Computed values

## As2 In5 P1 Sb2 (space group Imm2, orthorhombic)
DFT-PBEsol results
lowest optical phonon at the zone centre (negative if imaginary): 37.25 cm⁻¹
mean lattice thermal conductivity at 300 K: 9.660 W/(m K)
mean lattice thermal conductivity at 300 K with a single isotope of each element: 9.679 W/(m K)

## Ge1 P1 Te3 (space group R-3, rhombohedral), +3% biaxial strain in the (0001) plane
rVV10 results
lowest optical phonon at the zone centre (negative if imaginary): 38.43 cm⁻¹

## F (space group Fmmm, orthorhombic), at 2 GPa
rVV10 results
lowest optical phonon at the zone centre (negative if imaginary): -62.14 cm⁻¹

## Co1 F1 K2 O2 (space group P-3m1, trigonal)
DFT-r2SCAN results
lowest optical phonon at the zone centre (negative if imaginary): 112.6 cm⁻¹

## Cu4 Pt5 (space group I4/mmm, tetragonal)
MACE-MPA-0 (machine-learned potential) results
lowest optical phonon at the zone centre (negative if imaginary): 78.41 cm⁻¹

## Cu1 Gd1 O1 Se1 (space group P4/nmm, tetragonal)
DFT-PBEsol results
lowest optical phonon at the zone centre (negative if imaginary): 60.12 cm⁻¹

## Cd6 S1 Se1 Te4 (space group P3m1, trigonal)
DFT-PBEsol results
lowest optical phonon at the zone centre (negative if imaginary): 18.65 cm⁻¹
mean lattice thermal conductivity at 300 K: 3.042 W/(m K)
lattice thermal conductivity across the c axis at 300 K: 3.354 W/(m K)
mean lattice thermal conductivity at 300 K with a single isotope of each element: 3.074 W/(m K)

## As1 Ir2 Sb1 Se2 (space group P21, monoclinic), -1.5% uniaxial strain along [001]
DFT-PBEsol results
lowest optical phonon at the zone centre (negative if imaginary): 105.5 cm⁻¹
mean electronic relative permittivity: 17.88
long-wavelength refractive index (mean over directions): 4.228